Computed values

zinc-blende GaP (F-43m), interstitial O, charge -2, no free-carrier scattering, 1e20 defects/cm³ / r²SCAN + T-matrix and Boltzmann transport (remark: this method missed its lab check on dopants that give free carriers; the defect's scattering is probably a little low) / mean phonon relaxation rate due to defect scattering at 0.5 THz 0.023 ns⁻¹ / mean phonon relaxation rate due to defect scattering at 1 THz 0.42 ns⁻¹ / mean phonon relaxation rate due to defect scattering at 1.5 THz 2.9 ns⁻¹ / mean phonon relaxation rate due to defect scattering at 2 THz 18 ns⁻¹ / mean phonon relaxation rate due to defect scattering at 3 THz 90 ns⁻¹